Crystal, Space group, Theory, Remark, Result
ZnWN2, "P63/mmc, No. 194", GGA-PBEsol, -, Voigt–Reuss–Hill shear modulus 117.9 GPa; VRH-averaged elastic modulus E 311.0 GPa; elastic stiffness coefficient c11 572.1 GPa; elastic stiffness coefficient c12 206.9 GPa; elastic stiffness coefficient c13 138.0 GPa
Mg2Pd5PtB, I4mm, PET-OMat-S (machine-learned potential), -, Voigt–Reuss–Hill shear modulus 55.61 GPa; VRH-averaged elastic modulus E 147.7 GPa; ω_max(Γ) of the simulation cell 608.5 1/cm; Mg2Pt6B–Mg2Pd6B mixing energy (Fm-3m endmembers as reference) -10.47 meV/atom; Poisson's ratio (Voigt–Reuss–Hill average) 0.328; isotropic aggregate VP 4.724 km s⁻¹
PtAuAg2, "C2/m, No. 12", EAM (force field), -, Voigt–Reuss–Hill shear modulus 41.19 GPa; VRH-averaged elastic modulus E 113.5 GPa; Poisson's ratio (Voigt–Reuss–Hill average) 0.378; isotropic aggregate VP 3.643 km s⁻¹; aggregate shear-wave velocity VS 1.616 km s⁻¹; Debye temperature from elastic wave velocities 215.5 K
ordered BiI2.5Br0.5, "P1, No. 1", PET-OMAD-S+D3(BJ) (machine-learned potential), -, Voigt–Reuss–Hill shear modulus 8.03 GPa; VRH-averaged elastic modulus E 20.65 GPa; ω_max(Γ) of the simulation cell 145.4 1/cm; BiBr3–BiI3 mixing energy (R-3 endmembers as reference) 1.785 meV/atom; Poisson's ratio (Voigt–Reuss–Hill average) 0.286
Mg3BePo4, "P-43m, No. 215", PET-MAD-S 1.6 (machine-learned potential), -, Voigt–Reuss–Hill shear modulus 14.97 GPa; VRH-averaged elastic modulus E 39.20 GPa; ω_max(Γ) of the simulation cell 369.7 1/cm; BePo–MgPo mixing energy (F-43m endmembers as reference) 34.24 meV/atom; Poisson's ratio (Voigt–Reuss–Hill average) 0.309; isotropic aggregate VP 3.091 km s⁻¹
Ag2FeSnS4, "Pmn21, No. 31", PET-OMat-S (machine-learned potential), not the ground state, Voigt–Reuss–Hill shear modulus 15.57 GPa; VRH-averaged elastic modulus E 42.74 GPa; ω_max(Γ) of the simulation cell 311.6 1/cm; Poisson's ratio (Voigt–Reuss–Hill average) 0.372; isotropic aggregate VP 4.058 km s⁻¹; aggregate shear-wave velocity VS 1.831 km s⁻¹
Ni10HgAu, "C2/m, No. 12", r²SCAN, doubtful, Voigt–Reuss–Hill shear modulus 78.15 GPa; VRH-averaged elastic modulus E 205.3 GPa; ω_max(Γ) of the simulation cell 269.0 1/cm; Ni5Au–Ni5Hg mixing energy (Cmmm endmembers as reference) -1.765 meV/atom; Poisson's ratio (Voigt–Reuss–Hill average) 0.313; isotropic aggregate VP 5.016 km s⁻¹
Zr4Pt4SnGeSi2, "Pm, No. 6", HSE, -, Voigt–Reuss–Hill shear modulus 73.55 GPa; VRH-averaged elastic modulus E 191.6 GPa; Zr2Pt2GeSi–Zr2Pt2SnSi mixing energy (R3m endmembers as reference) 5.484 meV/atom; Poisson's ratio (Voigt–Reuss–Hill average) 0.303; isotropic aggregate VP 5.144 km s⁻¹; aggregate shear-wave velocity VS 2.736 km s⁻¹